| Crystal | System | Method | Remark | Core-level Al 2p3/2 binding-energy shift (relative to the substrate's own line) [eV] | Initial-state part of the Al 2p3/2 shift (relative to the substrate's own line) [eV] | Final-state (screening) part of the Al 2p3/2 shift (relative to the substrate's own line) [eV] |
|---|---|---|---|---|---|---|
| α-Al$_2$O$_3$(0001) chlorinated to 5.1 terminal Cl and 5.1 bridging OH per nm² | surface Al atom (bonded to 3 O, and to N of the adsorbate; 2.2 Å below the adsorbate-free surface's top heavy atom) beside the adsorbed product of the step O-H* + Zr(NMe2)4 → O-Zr(NMe2)3* + HNMe2, at a coverage of 0.73/nm² | r²SCAN ΔSCF on r²SCAN+rVV10 geometries | its lab check passed, but had no case like this; the product may have lower forms | -0.29 | -0.37 | 0.08 |